First-principles data

We ran DFT-r2SCAN on a (001)-oriented ordered Sr0.75Ca0.25O2 surface (P4/mmm) and found that its surface formation energy is 0.3 J m-2.

We ran r²SCAN+rVV10 on a (111)-oriented Au3Cu3Cs2S4 surface (Cm) and found that its surface formation energy is 0.3 J m-2.